First-principles data

We ran PBEsol on a neutral As vacancy (next to 3 Ga and 1 In) in In3Ga3As2Sb4 in Cm (36-atom cell, from the pure elements) (remark: doubtful) and found that its defect formation energy is 2.2 eV. We ran r2SCAN on a neutral zinc vacancy (VZn) (site 1 of 3) in ordered Mg0.125Cd0.5Zn0.375O in P3m1 (48-atom cell, from the pure elements) and found that its defect formation energy is 5.9 eV. When a neutral copper vacancy (VCu) in copper tin oxide (Cu6SnO8) in Fm-3m (30-atom cell, from the pure elements) is calculated with HSE06 (remark: doubtful: it includes the strain energy of another functional's geometry), the defect formation energy is 1.4 eV. We ran PBEsol on neutral zinc on the lanthanum site (ZnLa) (site 1 of 2) in LaZnAl intermetallic in Imm2 (24-atom cell, from the pure elements) and found that its defect formation energy is 1.9 eV. We ran r2SCAN on neutral silver on the copper site (AgCu) in francium silver copper selenide (FrAg2CuSe2) in C2/m (24-atom cell, from the pure elements) and found that its defect formation energy is 0.1 eV. When neutral tellurium on the germanium site (TeGe) in AgCuHgGeTe4 in I-4 (32-atom cell, from the pure elements) is calculated with PET-MAD-S 1.6+D3(BJ) (machine-learned potential), the defect formation energy is 1.4 eV. We ran r2SCAN on neutral nickel on the iridium site (NiIr) (next to 12 Ir) in Ir3Ni intermetallic in P4/mmm (32-atom cell, Ir-rich) and found that its defect formation energy is 0.1 eV. When a neutral molybdenum vacancy (VMo) (next to 1 Al, 10 Mo and 3 Ti) in TiMo6Al intermetallic in C2/m (24-atom cell, from the pure elements) is calculated with r2SCAN+D3(BJ)-ATM, the defect formation energy is 3.7 eV. We ran r2SCAN+rVV10 on a neutral native arsenic interstitial (As(i)) in cesium magnesium cadmium arsenide (CsMg2Cd2As3) in Pmmm (32-atom cell, from the pure elements) (remark: doubtful: it includes the strain energy of another functional's geometry) and found that its defect formation energy is 2.0 eV. We ran r2SCAN on a neutral native strontium interstitial (Sr(i)) in strontium palladium zinc germanide (SrPdZnGe2) in I-4m2 (25-atom cell, from the pure elements) and found that its defect formation energy is 3.5 eV. When a neutral zirconium vacancy (VZr) (site 2 of 2) in HfZr6In intermetallic in P-6m2 (24-atom cell, from the pure elements) is calculated with PBEsol, the defect formation energy is 2.4 eV. When neutral gold on the gallium site (AuGa) in Sr2Au3Ga intermetallic in Pmm2 (24-atom cell, from the pure elements) is calculated with rev-vdW-DF2 (remark: doubtful: it includes the strain energy of another functional's geometry), the defect formation energy is -0.1 eV. When a neutral C vacancy (site 3 of 4) in Zr6TiC7 in R-3m (42-atom cell, from the pure elements) is calculated with r2SCAN, the defect formation energy is 1.1 eV. We ran LDA on neutral copper on the yttrium site (CuY) in yttrium copper selenide (Y2CuSe) in R-3m (28-atom cell, from the pure elements) (remark: doubtful: it includes the strain energy of another functional's geometry) and found that its defect formation energy is 2.9 eV. We ran rVV10 on a neutral sulfur vacancy (VS) (site 8 of 9) in ordered Hf0.8Zr0.2S1.8Te0.2 in P3m1 (45-atom cell, from the pure elements) and found that its defect formation energy is 3.6 eV. We ran rev-vdW-DF2 on neutral nickel on the tin site (NiSn) (6-fold site) in Ni3Sn4 intermetallic in R-3m (28-atom cell, Sn-rich) (remark: doubtful: it includes the strain energy of another functional's geometry) and found that its defect formation energy is 1.7 eV. We ran BEEF-vdW on neutral arsenic on the indium site (AsIn) (site 6 of 6) in In6P2As3Sb in P1 (24-atom cell, from the pure elements) (remark: doubtful: it includes the strain energy of another functional's geometry) and found that its defect formation energy is 1.4 eV. We ran PBEsol on a neutral Au vacancy (site 1 of 7) in Pd3Au13 in Amm2 (32-atom cell, Pd-rich) and found that its defect formation energy is 0.8 eV. When a neutral lead vacancy (VPb) in Cs2Pb2STe2 in C2/m (28-atom cell, from the pure elements) is calculated with LDA (remark: doubtful: it includes the strain energy of another functional's geometry), the defect formation energy is 1.3 eV. When a neutral native aluminum interstitial (Al(i)) in Ba2ZnAl7 intermetallic in P-4m2 (40-atom cell, from the pure elements) is calculated with optPBE-vdW (remark: doubtful: it includes the strain energy of another functional's geometry), the defect formation energy is 1.5 eV. We ran r2SCAN on a neutral tin vacancy (VSn) in Cs2SnBr4I2 in I4/mmm (36-atom cell, from the pure elements) and found that its defect formation energy is 4.0 eV. When a neutral N vacancy in TiTaAlN in P-6m2 (32-atom cell, from the pure elements) is calculated with PET-OMAD-S (machine-learned potential), the defect formation energy is 3.6 eV. We ran r2SCAN on a neutral interstitial copper atom (Cu(i)) in indium gallium aluminum phosphide (In3GaAl2P6) in Cm (36-atom cell, from the pure elements) and found that its defect formation energy is 2.0 eV. We ran PET-OMat-S (machine-learned potential) on a neutral yttrium vacancy (VY) (9-fold site) in Y5InAl2 intermetallic in Fmmm (32-atom cell, from the pure elements) and found that its defect formation energy is 2.3 eV.